Crystal & Symmetry & Case & Functional & Remark & Result \\
\hline
bare Si(100), with buckled dimers (p(2×2)) & - & C atom (bonded to N and 3 C) of intact adsorbed Ta(NtBu)(NEt2)3, coverage 0.42 per nm² & r2SCAN+rVV10 & at best metastable, as a reacted form is lower & bonded C–N distance 1.45 Å; smallest bonded C–C distance 1.53 Å; longest C–C bond length 1.54 Å; vertical distance above the highest heavy atom of the adsorbate-free surface 3.5 Å \\
Rh in place of one Ru atom 4.4 Å below the Ru(10-11) surface & - & - & RPBE on rescaled rev-vdW-DF2 geometries & the same calculation in rev-vdW-DF2 missed its lab check on pure metals & Rh-for-Ru substitution energy vs. solid rhodium and ruthenium -0.02 eV \\
zirconium nitride & Fm-3m, #225 & Os diffusing by the vacancy mechanism, on the N sublattice, in a pair with one N vacancy & r²SCAN & not checked against measurements & impurity–vacancy binding energy (positive if attractive) 0.06 eV \\
amorphous indium gallium zinc oxide with an atomic ratio of In:Ga:Zn = 1:3:2 & - & O atom (neighbours Zn at 1.93 Å (which has 5 O), Ga at 1.94 Å (3 O), Zn at 2.10 Å (4 O), Zn at 2.10 Å (4 O); 3.27 Å from the defect) at an O vacancy (charge 0; the missing O was bonded to 2 Ga and 2 Zn; nearest metals Zn at 1.5 Å, Ga at 1.5 Å, Zn at 2.3 Å, Ga at 2.3 Å and Ga at 3.5 Å), spectrum broadened by 1 eV, photon energies calibrated using the experimental ZnO peak & LAK with a full core hole on r2SCAN geometries & not checked against measurements; a learned potential made the glass & maximum cross-section σ_max of the 1st of 2 O K-edge absorption peaks 1.07 Mb; σ_peak (O K-edge, 2nd of 2 peaks) 0.53 Mb \\
gaseous isocyanic acid (HNCO) & - & O atom (bonded to C), gas phase, single molecule & all-electron r2SCAN ΔSCF on r2SCAN+rVV10 geometries & - & XPS chemical shift of O 1s vs. O bonded to 2 H in H2O(g) 0.40 eV \\
purple plague & Fm-3m, #225 & S bound to the Al vacancy & RPBE on rescaled r2SCAN geometries & not checked against measurements; the lowest interstitial has a host atom off its site, which may take a high barrier to reach; in the undisturbed crystal it would dissolve less, bind to vacancies more strongly and perhaps move faster & base-10 logarithm of the number of vacancies per host atom needed to bind half of the sulfur atoms at 100 °C -22.1; base-10 logarithm of the number of vacancies per host atom needed to bind half of the sulfur atoms at 400 °C -12.3; base-10 logarithm of the number of vacancies per host atom needed to bind half of the sulfur atoms at 800 °C -7.7 \\
Si2Cl6* → SiCl2SiCl3* + Cl* on the Si-terminated NbSi2(10-12) surface with 3.9 CH3O/nm² preadsorbed & - & lateral cell area: 1.53 nm² & harmonic transition-state theory on rev-vdW-DF2 & this method missed its lab check on clean surfaces' barriers; the layer rearranges into a higher form than its reference, and a lower one may exist; any barrier to entering the layer is left out; may be too fast, as any rise to the separated fragments isn't counted & log10 of the reactive sticking coefficient at 300 °C, neglecting site blocking by the layer -3.4 \\
aqueous etch step in which HF breaks the Si-N bond of SiF2-NH in silicon nitride modeled as the ring cluster SiF2NH(SiH2NH) & - & 3 additional explicit water molecules, 1 M etchant, associative mechanism & PBE0-D3(BJ)/SMD//B3LYP-D4 & this method missed its lab check; ωB97M-V's Si-N barriers are far below those from measured etch rates & Gibbs energy of activation at 25 °C taken as the largest increase from the reactants or any preceding minimum 33.2 kJ/mol; log10 of the reaction rate per bond in 1/s from the Eyring equation at 25 °C with 1 M etchant 7.0 \\
IrAl & Pm-3m, #221 & V(Al)–N(i) & PBEsol + defect scattering theory & not checked against measurements; only metastable, as the same atoms are lower as a pair & dilute-limit defect resistivity per at.% 42.5 μΩ cm per at.% \\
adsorbate-free RuO2(110) & - & ordered monolayer of the sulfonic acid C12H26O3S (R-SO3H → RSO3* + H*, R = dodecyl, H* on a surface anion), 2-molecule cell, 5.1 molecules/nm² & rev-vdW-DF2 & this kind of calculation missed its lab check; r2SCAN+rVV10's magnetism here may be an artefact; such tilts were far too large; not every molecule is bonded to the surface; protons moved, so the layer isn't quite the equation's product; without spin, though the layer may be magnetic & average angle between the molecular tails and the surface normal 23.5 deg \\
F⁻ attack on a Zr(OH)3-OZr(OH)3 cluster representing ZrO2 with Zr–O bond rupture in aqueous medium & - & 3 extra explicit H2O, [etchant] = 1 M, incoming ligand coordinates to the metal first & LC-ωPBE-D3(BJ)/SMD//B3LYP-D4 & this method missed its lab check; the metal has fewer neighbors than in many solids, so may react far more easily than its film; the metal may hold too few waters; ωB97M-V's barriers on metals are below measured ones; forms with a further bridge, which can be much lower, were left out & Gibbs energy of activation at 25 °C taken as the largest increase from the reactants or any preceding minimum 53.2 kJ/mol; log10 of the reaction rate per bond in 1/s from the Eyring equation at 25 °C with 1 M etchant 3.5 \\
w-aluminum nitride & - & Ti(Al)–Ca(Al), charge state +1, total spin 1/2, approximate point group C1 & PBEsol on HSE06 geometries & - & net unpaired spin on all aluminum atoms combined 0.02 electrons; net unpaired spin on all calcium atoms combined 0.05 electrons; net unpaired spin on all nitrogen atoms combined 0.94 electrons; net unpaired spin on all titanium atoms combined 0.00 electrons \\
shorted capacitor of polar (Pca21) ZrO2 (001) on Ti-ended TiN(111) and under Mo(110) & - & 8 cation planes thick, rock-salt TiN and bcc Mo strained to fit the film, abrupt single-domain model, polarization counted from cubic fluorite, polarized away from the top interface & TASK on r2SCAN+rVV10 geometries & the same calculation in HSE06 missed its lab check; a band edge is near the Fermi level in r2SCAN+rVV10, so carriers may spill into the film; electrons in the film probably pin an interface's barrier & electron Schottky barrier height with polarization pointing away from the interface 1.59 eV; n-type SBH (polarization into the interface) 0.23 eV; p-type Schottky barrier with polarisation pointing away from the interface 3.54 eV; hole Schottky barrier height with polarization pointing toward the interface 4.90 eV \\
gas-phase ligand exchange SiCl(CH3)3 + SiCl(CH3)3 → SiCl2(CH3)2 + Si(CH3)4 & - & - & PBE0-D3(BJ)//ωB97X-D3(BJ) & not checked against measurements; one step's saddle wasn't found in DFT & TS enthalpy at 298 K relative to separated reactants (singlet pathway, step 1 of 2) 216.2 kJ/mol \\
gas-phase abstraction Pt(CH3)3Cp + O → Pt(CH2)(CH3)2Cp + OH & - & - & PBE0-D3(BJ)//ωB97X-D3(BJ) & the same calculation in ωB97M-V missed its lab check on activation energies; the saddle lies below the separated products & 298 K activation enthalpy for the triplet channel measured from the separated-reactant asymptote -20.5 kJ/mol \\
HfO2 (polar orthorhombic Pca2₁) doped with Be on 3.12% of the cation sublattice and charge-balanced by vacancies on 1.56% of O sites & - & polar-phase (001) in-plane lattice, ε∥ = +2%, this phase in its lowest-energy epitaxial orientation, single quasirandom Hf31BeO63 supercell & LDA & not checked against measurements & smallest pseudocubic lattice constant 4.918 Å; intermediate pseudocubic lattice parameter 5.092 Å; largest pseudocubic lattice parameter 5.286 Å \\